Cs2SnS14 (P21/c): calculated and measured properties

Density. Calculations give 2.95 g/cm³ with r2SCAN+rVV10. In the lab it is 2.92 g/cm³ (monoclinic, single crystal, X-ray density).

Band gap. Calculations give 1.78 eV with r2SCAN+rVV10 and 2.43 eV with DFT-HSE06. In the lab it is 2.44 eV.